Simulation summary

| Crystal | Symmetry | Method | Compression modulus [GPa] |
|---|---|---|---|
| ordered Al2Si0.5Ge1.5O7 | R-3m | DFT (PBEsol) | 232 |